First-principles data

Crystal; Case; Functional; Remark; ΔBE_final(O 1s) vs. substrate peak [eV]
hydroxylated wurtzite ZnO(0001), with 5.6 bridging OH per nm²; "surface O atom (bonded to 2 Zn, and to Al of the adsorbate; 0.2 Å above the adsorbate-free surface's top heavy atom) beside the adsorbed product of the step O-H* + AlMe2(OiPr) → O-AlMe(OiPr)* + CH4, coverage 0.92 per nm²"; r²SCAN ΔSCF on r²SCAN+rVV10 geometries; "its lab check passed, but had no case like this; the slab has an unscreened polarization field; the product may have lower forms"; 0.39